excess carbon atom in a-Ta4N, ensemble average over cells, no zero-point contribution by PBEsol on rescaled r²SCAN geometries (remark: not checked against measurements; a cell of the glass isn't fully settled; the settled glass's own saddles weren't calculated, which makes the barrier unsure; a most stable site has a host atom moved to another place, and a lower one may have been missed; the glass itself settled at a site, which makes this unsure; for H in metallic glasses such barriers are mostly above the measured ones; a learned potential made the glass) => activation energy of diffusion 2.51 eV